First-principles data

Calculations on PtPdGe2 (space group Pmn21) with WC (remark: doubtful: it includes the strain energy of another functional's geometry) yield a mixing energy relative to PtGe and PdGe in the Pnma structure of -12.61 meV atom⁻¹.